DFT results

[r2SCAN meta-GGA] InSe [F4̄3m] (remark: doubtful: it includes the strain energy of another functional's geometry): energy per atom referenced to the P63/mmc structure = 332.0 meV per atom
[WC] Na2O [Pnma] (remark: doubtful: it includes the strain energy of another functional's geometry): energy per atom referenced to the P63/mmc structure = -91.12 meV per atom
[PET-MAD-S 1.6+D3(BJ) (machine-learned potential)] γ-CuBr, zinc-blende starting geometry: energy per atom referenced to the P63/mmc structure = -45.49 meV per atom
[DFT-LDA] BN [P6̄m2]: energy per atom referenced to the P63/mmc structure = -2.14 meV per atom
[RPBE] SrO [P4/nmm] (remark: doubtful: it relaxed to a cell whose proportions differ from the given one's by over 8%): energy per atom referenced to the P63/mmc structure = 170.2 meV per atom
[PET-OMAD-S (machine-learned potential)] HfN [P6₃mc]: energy per atom referenced to the P63/mmc structure = 377.9 meV per atom
[AM05] zinc-blende CrSb [F-43m] (remark: doubtful: it includes the strain energy of another functional's geometry): energy per atom referenced to the P63/mmc structure = 621.1 meV per atom
[GGA-PBEsol] wurtzite BP (remark: doubtful: it includes the strain energy of another functional's geometry): energy per atom referenced to the P63/mmc structure = -452.4 meV per atom